Computed values

1. cubic MnRh₂Al (Fm-3m): GGA-PBEsol net magnetization 1.0 μ_B/atom
2. monoclinic MnReIr₁₀ (C2/m): r2SCAN+SOC net magnetization 0.2 μ_B/atom
3. monoclinic wolframite-type CuWO₄ (P2/c), (010) in-plane biaxial strain of +3%: LDA+SOC (remark: not the ground state) net magnetization 0.1 μ_B/atom
4. monoclinic VPtSSe₃ (Pm): rVV10 net magnetization 0.2 μ_B/atom
5. CoNi3Pt2 (P3m1): LAK net magnetization 0.8 μ_B/atom
6. tetragonal NbRu₂Fe (I4/mmm): HSE net magnetization 1.2 μ_B/atom
7. tetragonal Cs₂MoOF₅ (I4mm): optB88-vdW net magnetization 0.1 μ_B/atom
8. tetragonal Sc₂CrN₃ (I4/mmm), keeping the Sc₂TiN₃ lattice: vdW-DF-C09 net magnetization 0.5 μ_B/atom